DFT results

hydroxylated wurtzite ZnO(0001), with 5.6 bridging OH per nm², surface Zn atom (bonded to 4 O, and to O of the adsorbate; 1.1 Å below the adsorbate-free surface's top heavy atom; one of 2 alike) beside the adsorbed product of the step OH* + MeOH → OMe* + H2O, coverage 0.92 per nm²
functional: HSE06 ΔSCF on r²SCAN+rVV10 geometries
remark: the slab has an unscreened polarization field; the slab's own field lowers the top's lines by roughly 0.2 eV against the substrate's; the product may have lower forms
ΔBE(Zn 2p3/2) vs. the substrate peak: 0.51 eV